DFT results

formula	symmetry	functional	average Tb Bader charge [e]	average Cd Bader charge [e]	average Ge Bader charge [e]
Tb2CdGe2	P4/mbm	r2SCAN meta-GGA	1.46	-0.38	-1.27